DFT results

zinc monoselenide by LDA => energy of formation -0.67 eV per atom [measured: formation enthalpy = -163 kJ/mol (298 K)]
HfAl2CdO6(11-20) (P-3m1), 5.1 Å film by HSE06@PBE => theoretical band gap 3.98 eV
AlGaInN3(001) (P2_1), 9.8 Å film by PBEsol => ionization potential 6.15 eV
SiGe2N4(010) (P2_1/m), 6.0 Å film by PBEsol => ionization potential 6.23 eV
SbVS4 (P2/m), sheet, 1 layer by PBE+D3(BJ) (remark: doubtful) => work function 5.61 eV
Bi2SrO4 (C2/m), 2D form, 1 layer by PBE+D3(BJ) => electron affinity 1.67 eV
MoGeSi (I4mm), point defect W_Mo, 1 in 9 by TPSS => density of states within about 0.4 eV of the Fermi level 0.167 states/eV per atom
Zr3Cu3PdSi2 (P-62m) by PBE (remark: doubtful: it includes the strain energy of another functional's geometry) => energy of mixing from Zr3Cu4Si2 and Zr3Pd4Si2 in the P31m structure 20.87 meV/atom